{"compound": "tetragonal TaSF2", "space_group": "P4/mmm, No. 123", "system": "-1% isotropic strain within the (001) plane", "method": "DFT-LDA", "calculated energy band gap [eV]": 0.00}
{"compound": "trigonal Li3LaBi2", "space_group": "P-3m1, No. 164", "system": "+2% isotropic strain within the (0001) plane", "method": "PBE+D3(BJ)", "calculated energy band gap [eV]": 0.00}
{"compound": "orthorhombic Si2GeO6", "space_group": "C222, No. 21", "system": "uniaxial strain ∥ [100]: +1.6%", "method": "DFT (PBE)", "calculated energy band gap [eV]": 4.44}
{"compound": "orthorhombic Zn3PSb", "space_group": "Pmm2, No. 25", "system": "+1.2% isotropic strain within the (001) plane", "method": "DFT-LDA", "calculated energy band gap [eV]": 0.00}